{"compound": "Hf0.5Zr0.5O2:(Si,Ce) in the polar Pca2₁ phase, on 6.25% and 6.25% of cation sites respectively", "system": "stress-free, one quasi-random Hf14Zr14Si2Ce2O64 cell", "method": "r²SCAN+rVV10", "effective coordination number of Ce": 6.6, "mean bond length of Ce [Å]": 2.259, "effective coordination number of O": 3.0, "mean bond length of O [Å]": 2.081}
{"compound": "Hf0.5Zr0.5O2:(Ge,Ce) in the polar Pca2₁ phase, on 3.12% and 3.12% of cation sites respectively", "system": "stress-free, one quasi-random Hf15Zr15GeCeO64 cell", "method": "r²SCAN+rVV10", "effective coordination number of Ce": 6.7, "mean bond length of Ce [Å]": 2.260, "effective coordination number of O": 3.3, "mean bond length of O [Å]": 2.129}